Computed values

formula & symmetry & system & functional & remark & substitution energy [eV] \\
\hline
alpha-molybdenum diboride & - & Al$_{\mathrm{Mo}}$ defect, 1/8 substitution & DFT-HSE06 & doubtful: it includes the strain energy of another functional's geometry & 0.3 \\
Nb2VAu2 & I4/mmm & Ti substituting for V, 1 in 5 & DFT (LDA) & doubtful: it includes the strain energy of another functional's geometry & -0.2 \\
InPd$_{4}$Y$_{5}$ & P4/mmm & Sr$_{\mathrm{Y}}$ defect (14-fold site), 1/20 substitution & PET-MAD-S 1.6 (machine-learned potential) & - & 0.7 \\
C15 Cr$_{2}$Ta & - & Cu$_{\mathrm{Ta}}$ defect, 1/8 substitution & MS1 & doubtful: it includes the strain energy of another functional's geometry & 1.2 \\
CsCo2Se2 & I4/mmm & I substituting for Se, 1 in 10 & DFT-PBEsol & - & 1.1 \\
chalcopyrite AGS & - & Cr$_{\mathrm{Ag}}$ defect, 1/8 substitution & DFT-HSE06 & doubtful: it includes the strain energy of another functional's geometry & -0.2 \\
GaHf$_{5}$Sb$_{3}$ & P6$_{3}$/mcm & Ge$_{\mathrm{Ga}}$ defect, 1/4 substitution & OFR2 & doubtful: it includes the strain energy of another functional's geometry & -0.2 \\
B$_{3}$Si & Imma & O$_{\mathrm{B}}$ defect (site 2 of 4), 1/48 substitution & DFT-PBEsol & doubtful: the cell isn't fully relaxed & 1.1 \\
Au$_{2}$MgMn & P4/mmm & vanadium replacing Mn, 1/8 substitution & DFT-PBEsol & doubtful & 0.5 \\
1T-stannic selenide & P$\bar{3}$m1 & Pd$_{\mathrm{Sn}}$ defect, 1/9 substitution & rev-vdW-DF2 & - & 0.2 \\
Ba$_{2}$Cu$_{3}$PdSb$_{4}$ & C222 & Sn$_{\mathrm{Sb}}$ defect (site 2 of 3), 1/12 substitution & DFT-HSE06 & doubtful: it includes the strain energy of another functional's geometry & 0.3 \\
InNZr$_{3}$ & Cmcm & C$_{\mathrm{N}}$ defect, 1/6 substitution & DFT-PBEsol & - & 2.0 \\
K$_{4}$P$_{2}$PdS$_{8}$ & P$\bar{1}$ & Te$_{\mathrm{S}}$ defect (site 4 of 4), 1/16 substitution & DFT-r2SCAN & - & 0.9 \\
fluorite-type gold dialuminide & - & Ta$_{\mathrm{Al}}$ defect, 1/32 substitution & PET-OMAD-S (machine-learned potential) & - & 1.9 \\
tantalum monophosphide & I4$_{1}$md & S$_{\mathrm{P}}$ defect, 1/18 substitution & DFT-PBEsol & - & -0.2 \\
CdCl$_{6}$Cs$_{2}$Sn & Fm$\bar{3}$m & Br$_{\mathrm{Cl}}$ defect, 1/18 substitution & r²SCAN+D3(BJ) & - & 0.3 \\
Ti6Pt7Al16 & Fm-3m & Co substituting for Pt (site 1 of 2), 1 in 7 & TM & - & 0.9 \\
wolframite-type magnesium wolframate & P2/c & Co$_{\mathrm{Mg}}$ defect, 1/8 substitution & DFT-r2SCAN & - & 4.0 \\
Ag$_{2}$HgS$_{4}$Si & Pmn2$_{1}$ & Au$_{\mathrm{Hg}}$ defect, 1/4 substitution & PET-MAD-S 1.6 (machine-learned potential) & - & 0.9 \\
FeRbS$_{2}$ & Immm & Ni$_{\mathrm{Fe}}$ defect, 1/8 substitution & DFT-HSE06 & doubtful: it includes the strain energy of another functional's geometry & 1.2 \\
PdSe$_{4}$Sn & C2/m & As$_{\mathrm{Se}}$ defect (next to 2 Pd and 1 Sn), 1/24 substitution & HSE06+D3(BJ) & - & 0.9 \\
InNbTa & I4mm & Ga$_{\mathrm{In}}$ defect, 1/9 substitution & DFT-HSE06 & - & -0.4 \\
zinc blende ZnSe & - & Ir$_{\mathrm{Zn}}$ defect, 1/16 substitution & OFR2 & doubtful: it includes the strain energy of another functional's geometry & 3.7 \\
Cu$_{2}$In & Fd$\bar{3}$m & Cd$_{\mathrm{In}}$ defect, 1/8 substitution & DFT-HSE06 & doubtful & 0.3 \\
Al$_{3}$Cu$_{2}$Sr & Cmcm & Sn$_{\mathrm{Al}}$ defect (7-fold site), 1/12 substitution & PET-MAD-S 1.6 (machine-learned potential) & - & 0.3 \\
rock salt calcia & Fm$\bar{3}$m & Sc$_{\mathrm{Ca}}$ defect, 1/16 substitution & DFT-PBEsol & doubtful & 0.4 \\
AlSb (aluminum antimonide) & F-43m, no. 216 & bismuth on the aluminum site, 1 of 27 replaced & r²SCAN+rVV10 & doubtful & 1.7 \\
Mn$_{2}$Te$_{4}$Zn & I4$_{1}$/amd & Cd$_{\mathrm{Zn}}$ defect, 1/4 substitution & BLYP & doubtful: it includes the strain energy of another functional's geometry & -0.1 \\
La$_{5}$Mg$_{4}$Sr & P4/mmm & Y$_{\mathrm{La}}$ defect (8-fold site), 1/20 substitution & DFT-HSE06 & - & 0.1 \\
Fr$_{3}$SeTe & P3 & Cl$_{\mathrm{Se}}$ defect, 1/6 substitution & DFT-PBEsol & - & -1.3 \\
CrCsP$_{2}$S$_{7}$ & C2 & As$_{\mathrm{S}}$ defect (site 1 of 4), 1/28 substitution & DFT (LDA) & doubtful: it includes the strain energy of another functional's geometry & 1.8 \\
NbIr3 & Pm-3m & Hf substituting for Ir, 1 in 24 & PET-OMat-S (machine-learned potential) & - & 0.4 \\